Q: What does r2SCAN+rVV10 give for K4ZrTe3Se (Pnma)?
A: The density is 3.28 g/cm³, the energy above competing phases is 25 meV/atom and the cohesive energy is 3.49 eV/atom.

Task: estimate the DFT-r2SCAN result for In4SiO4 (I4_1/a).
Answer: energy of formation -1.5 eV per atom

Q: What does r2SCAN+rVV10 give for RbBr2 (I4/mmm)?
A: The net moment is 0.0 μB per atom.

Task: estimate the r2SCAN, of the electrons alone, at long wavelengths result for Na2TaSbO6 (P2_1/m).
Answer: refractive index 2.031 and birefringence 0.034

Q: What does DFT-r2SCAN give for CaMg6ZrB4 (P3m1)?
A: The density is 2.62 g/cm³, the energy above competing phases is 99 meV/atom, the cohesive energy is 3.85 eV/atom and the states at Fermi level is 0.31 per eV per atom.

Q: What does r2SCAN+rVV10, for the best-conducting or the mean polarisation give for NaCaTa2N4 (R-3m)?
A: The energy of the lowest plasmon for the best-conducting or the mean polarisation is 1.41 eV.

Task: estimate the r2SCAN+rVV10 result for CsPS4 (C2/m).
Answer: net moment 0.0 μB per atom

Task: estimate the DFT-r2SCAN result for Y2Zr3O9 (P-1).
Answer: volume 12 Å³ per atom

Q: What does DFT-r2SCAN give for NaLi(N3)2 (P3m1)?
A: The density is 1.71 g/cm³ and the cohesive energy is 4.03 eV/atom.

Task: estimate the r2SCAN, of the electrons alone, at long wavelengths result for SrZn2O3 (Cmc2_1).
Answer: refractive index 1.944 and birefringence 0.023

Q: What does DFT-r2SCAN give for YbAgPb (P-62m)?
A: The net moment is 0.0 μB per atom.

Task: estimate the DFT-r2SCAN result for bismuth oxyselenide (I4/mmm).
Answer: net moment 0.0 μB per atom

Task: estimate the r2SCAN+rVV10 result for barium tritelluride (P-42_1m).
Answer: density 6.14 g/cm³, energy above competing phases -9 meV/atom and cohesive energy 3.49 eV/atom

Task: estimate the DFT-PBEsol result for Tc2AlSi2 (I4/mmm) (compare: mixture).
Answer: volume in PBEsol 13.12 Å³ per atom, formation energy in PBEsol -0.642 eV per atom and largest moment on an atom in PBEsol 0.00 μB

Q: What does r2SCAN+rVV10 give for Na4H2Cl (R-3m)?
A: The least plasma energy over polarisations is 0.08 eV, the share of sunlight that a flat surface absorbs is 67 %, the plasmonic quality −ε1/ε2 at 633 nm is 0.00 and the reflectance at 633 nm is 5 %.

Q: What does DFT-r2SCAN give for Cd2Pt3O8 (P6_3mc)?
A: The density is 9.32 g/cm³, the energy above competing phases is 64 meV/atom and the cohesive energy is 4.05 eV/atom.